{"compound": "stibnite Sb2S3", "system": "silicon substituting for antimony (3-fold site), substitution level 1/16", "method": "HSE06+D3(BJ)", "computed widest band gap in the vicinity of the Fermi level [eV]": 1.289, "computed gap between the highest occupied and lowest unoccupied levels [eV]": 1.289, "total spin magnetic moment of the cell [μB]": 1, "maximum local spin moment [μB]": 0.255, "observed": "undoped Sb2S3 (Pnma): band gap = 1.7 eV (0 K)"}